Computed values

| formula | symmetry | functional | formation energy [eV/atom] |
|---|---|---|---|
| RuCu₂Al₃ | P4/mmm, #123 | r2SCAN+rVV10 | -0.46 |
| Y₃Sc₃RhPb₂ | P6̄2m, #189 | PET-OMAD-S (machine-learned potential) | -0.60 |